Cs$_{2}$PtAs$_{4}$ (P4$_{2}$/mmc, No. 131); r²SCAN; E$_{form}$ -0.36 eV per atom
Tc$_{3}$Ge (R$\bar{3}$m, No. 166); r²SCAN; largest atomic magnetic moment 0.76 μ_B; volume magnetization μ$_{0M}$ 0.00 T; Fermi-level spin polarization magnitude 0.0 %; energy advantage of parallel spin alignment over the best alternative arrangement -21 meV per magnetic atom
Ca$_{2}$BiIrO$_{6}$ (R$\bar{3}$, No. 148); r²SCAN; calculated bandgap 0.05 eV
KIrS$_{2}$ (R$\bar{3}$m, No. 166); HSE; calculated smallest valence-to-conduction band separation at the same k-point 2.50 eV
LiFe$_{4}$CrO$_{8}$ (C2/m, No. 12), element: Cr; PBEsol+U+V; mean U_LR 6.60 eV; mean extended Hubbard parameter V for metal–ligand pairs (linear response) 1.14 eV; d-state share of the valence band edge calculated with PBEsol+U+V 21 %
Cs$_{2}$LiVO$_{4}$ (Cmc2$_{1}$, No. 36); GGA-PBE; crystal density 4.06 g/cc; cohesive energy (E$_{coh}$) 4.88 eV per atom
ScMoBe4 (P-6m2); rev-vdW-DF2; average volume per atom 11.4 Å^3/atom
TlCoF$_{6}$ (I4/m, No. 87); r2SCAN+U; magnetic moment per atom 0.00 μB per atom
CsY2F7 (Cmmm); r²SCAN; crystal density 4.16 g/cc; ΔE vs. competing phases 10 meV per atom; cohesive energy (E$_{coh}$) 5.70 eV per atom
U(PO$_{4}$)Cl (Cmcm, No. 63); r2SCAN+U (remark: the magnetic order is undecided); magnetic moment per atom 0.29 μB per atom
ZrRh (Cmcm, No. 63); r²SCAN; compression modulus 168 GPa
ordered MnNiSb$_{0.5}$As$_{0.5}$ (I$\bar{4}$2d, No. 122); r²SCAN; average volume per atom 15.9 Å^3/atom
Cu4Mn5F18 (P21/c); r²SCAN; average volume per atom 12.3 Å^3/atom
CrFeNi2 (P4/mmm); r²SCAN; magnetic moment per atom 0.03 μB per atom
MgGe$_{5}$As$_{2}$ (P$\bar{4}$m2, No. 115); rev-vdW-DF2; crystal density 4.57 g/cc; ΔE vs. competing phases 43 meV per atom; Fermi-level density of states 0.09 per eV per atom
SrRu$_{6}$AlAs$_{3}$ (P$\bar{6}$m2, No. 187); GGA-PBE; shear modulus G 72 GPa; elastic modulus (E) 190 GPa